Calculated properties

methylated amorphous SiO2 (a model of SiOCH), with 2.8 Si-CH3 and 1.4 OH per nm², bis(diethylamino)silane adsorbed on a full inhibitor layer of (dimethylamino)trimethylsilane (bound by SiMe3(NMe2) + H* → SiC3H9* + C2H7N; 0.7 per nm²), 1.45 nm² cell, gas at 10 Pa by transition-state theory on optB88-vdW//r²SCAN+rVV10 (remark: not checked against measurements; one patch of a glass that a learned potential made; the slab may have a lower form; with estimated vibrations) -> log10 of the equilibrium fractional coverage by the intact molecule at 250 °C, ignoring reactions -5.4